Calculated properties

Compound & Space group & System & Functional & Result \\
\hline
GaAl2SbAs2 & I-4m2 & (100) surface, 4.2 Å film & HSE06@PBE & calculated smallest direct gap 1.875 eV \\
reidite (O$_{4}$SiZr) & - & (001)-oriented surface, slab thickness = 7.8 Å & DFT (LDA) & ionization potential 7.75 eV \\
CoMnSn & P6$_{3}$/mmc & - & SevenNet-0 (machine-learned potential) & volume 14.7 Å³ per atom \\
SSb$_{2}$SeTe & Pm & - & PBE+D3(BJ) & energy of formation -0.22 eV per atom \\